First-principles data

Calculations on interstitial H at the Σ3 (112)[1-10] symmetric tilt grain boundary in L12 Al3Sc (GB solute coverage = 0.61 atoms nm⁻²) with DFT-r2SCAN yield a min. H-Al interatomic distance, d_min of 1.86 angstrom, a min. H-Sc interatomic distance, d_min of 1.95 angstrom, a net Bader charge of the H solute atom of -0.89 e and a GB expansion along the plane normal, referenced to the clean GB of 0.02 angstrom.

Calculations on the Cu-H pair (Cu on Al's site and interstitial H) in Al (Fm-3m) (108-site supercell, 4.40 Å apart, sharing 1 host neighbour, H beside 4 Al) with DFT-r2SCAN yield a closest H-Al contact of 1.84 angstrom.